[DFT-r2SCAN] AlAu6Sc5 (space group Immm, no. 71): density of states at the Fermi energy = 0.52 per eV per atom
[DFT-r2SCAN] KHf4CN4 (space group R-3m): density of states at the Fermi energy = 0.091 per eV per atom